Simulation summary

Ga adatom on a free-standing 1H-TaS2 monolayer with a V_S2 column vacancy (top and bottom S of the same column missing), at its final position after adsorption by rev-vdW-DF2 => shortest Ga–S distance d_min 2.52 Å